NaBaPt2Pb4 (Amm2) | r2SCAN | states at the Fermi level 0.33 per eV per atom
Mg6In2Al (C2/c) | r2SCAN | states at the Fermi level 0.42 per eV per atom